Calculated properties

* LiNb2OTe4Cl10 (P1): r2SCAN+rVV10 N(EF) with SOC 0.30 per eV per atom
* CsTl2TiBr8 (P2/m, #10): r2SCAN+rVV10 N(EF) with SOC 0.04 per eV per atom
* Y5Ru2Pt (I4/mcm, #140): DFT-r2SCAN N(EF) with SOC 0.81 per eV per atom, atomization energy per atom with SOC 5.28 eV/atom
* Pd2SnSb (Pbcm, #57): DFT-r2SCAN N(EF) with SOC 0.40 per eV per atom
* Nb6AlSn (Pm-3, #200): DFT-r2SCAN N(EF) with SOC 1.31 per eV per atom
* YOs4P12 (Im-3): DFT-r2SCAN N(EF) with SOC 0.29 per eV per atom, atomization energy per atom with SOC 5.11 eV/atom
* Zr2V3Ir (P63/mmc): DFT-r2SCAN N(EF) with SOC 0.79 per eV per atom, atomization energy per atom with SOC 5.70 eV/atom
* Zr5Sn4 (P63/mcm, #193): DFT-r2SCAN N(EF) with SOC 0.48 per eV per atom
* Hf2Co3Ga4 (Fmmm): DFT-r2SCAN N(EF) with SOC 0.54 per eV per atom
* ZrBi2 (C2/m, #12): r2SCAN+rVV10 N(EF) with SOC 0.28 per eV per atom
* Na4HgPu3S8 (R-3m, #166): DFT-r2SCAN N(EF) with SOC 0.67 per eV per atom
* Ba2U3S8 (C2/m, #12): r2SCAN+rVV10 N(EF) with SOC 0.34 per eV per atom
* C36 HfZn2: DFT-r2SCAN N(EF) with SOC 0.39 per eV per atom, atomization energy per atom with SOC 3.27 eV/atom
* La8Sb4AsSe3 (R-3m, #166): r2SCAN+rVV10 N(EF) with SOC 0.40 per eV per atom
* SrMgSn (P63/mmc): DFT-r2SCAN N(EF) with SOC 0.10 per eV per atom
* TiPd4Pt (C2/m, #12): DFT-r2SCAN N(EF) with SOC 0.62 per eV per atom
* SrAu7In2Si2 (C2/m, #12): DFT-r2SCAN N(EF) with SOC 0.37 per eV per atom
* Ca2AuP (Amm2, #38): DFT-r2SCAN N(EF) with SOC 0.13 per eV per atom
* Ta3Nb4Co6 (R-3m, #166): DFT-r2SCAN N(EF) with SOC 0.93 per eV per atom, atomization energy per atom with SOC 5.95 eV/atom
* ordered ScTe0.5Se0.5 (R-3m, #166): DFT-r2SCAN N(EF) with SOC 0.56 per eV per atom
* Sr2MnPt4Ga3 (P-4m2): DFT-r2SCAN N(EF) with SOC 0.41 per eV per atom
* Ba2MgCu3Sn4 (P-4m2, #115): DFT-r2SCAN N(EF) with SOC 0.43 per eV per atom
* HfZrRhPd (F-43m, #216): DFT-r2SCAN N(EF) with SOC 0.83 per eV per atom
* CaMgIr (P-62m, #189): DFT-r2SCAN N(EF) with SOC 0.51 per eV per atom, atomization energy per atom with SOC 3.71 eV/atom
* Ta2Nb10Sn3As (Pmmm, #47): DFT-r2SCAN N(EF) with SOC 1.15 per eV per atom
* CrIr5P (P4/mmm, #123): DFT-r2SCAN N(EF) with SOC 0.53 per eV per atom, atomization energy per atom with SOC 5.79 eV/atom
* La2Ir (Pnma, #62): DFT-r2SCAN N(EF) with SOC 0.77 per eV per atom, atomization energy per atom with SOC 5.36 eV/atom
* Cu2GaTe3 (Cc): r2SCAN+rVV10 N(EF) with SOC 0.39 per eV per atom
* Ta2C (ditantalum carbide) (P-31m, #162): DFT-r2SCAN N(EF) with SOC 0.28 per eV per atom, atomization energy per atom with SOC 8.20 eV/atom [observed: Ta2C (hexagonal): cohesive energy 8.58 eV per atom (atomization energy from thermochemical data at 298 K)]
* TaFeB3 (Cmcm, #63): DFT-r2SCAN N(EF) with SOC 0.29 per eV per atom, atomization energy per atom with SOC 6.66 eV/atom
* LaPdPtSi (P4/nmm, #129): DFT-r2SCAN N(EF) with SOC 0.48 per eV per atom
* NiRhPt6 (P4/mmm, #123): DFT-r2SCAN N(EF) with SOC 1.19 per eV per atom, atomization energy per atom with SOC 5.14 eV/atom